UCu5 (F-43m): calculated and measured properties

### Lattice constant a
| source | value | notes |
|---|---|---|
| r2SCAN meta-GGA | 6.955 Å | calculated |
| DFT (PBEsol) | 6.909 Å | calculated |
| experiment | 7.021 Å | AuBe5 type |
| experiment | 7.033 Å | AuBe5 type |
| experiment | 7.03 Å | C15b |

### Density
| source | value | notes |
|---|---|---|
| r2SCAN meta-GGA | 10.68 g/cm³ | calculated |
| DFT (PBE) | 10.52 g/cm³ | calculated |
| experiment | 10.61 g/cm³ | face-centered cubic |
| experiment | 10.6 g/cm³ | - |

### Band gap
| source | value | notes |
|---|---|---|
| LDA+SOC | 0.00 eV | calculated |
| DFT (PBEsol) | 0.00 eV | calculated |
| r²SCAN+SOC | 0.00 eV | calculated |
| r²SCAN-L | 0.00 eV | calculated |
| r2SCAN meta-GGA | 0.00 eV | calculated |
| HSE06 hybrid DFT | 0.00 eV | calculated |
| DFT (PBE) | 0.00 eV | calculated |
| experiment | 0 eV | a metal, no gap |